Simulation summary

Crystal  System  Method  Remark  Result
gaseous Si(GeH3)(OMe)3⁻  doublet, anion of: (germyl)trimethoxysilane  ωB97X-D3(BJ)  the ion is at best metastable  largest ∠O–Si–O 107 °
gaseous Si(CH2SiMe3)(OMe)3  name: trimethoxy(trimethylsilylmethyl)silane  ωB97X-D3(BJ)  -  largest O-Si-O angle (at the central atom) 111 degrees
gaseous SiBr(OMe)3⁺  doublet, cation of: bromotrimethoxysilane  ωB97X-D3(BJ)  -  largest ∠O–Si–O 117 °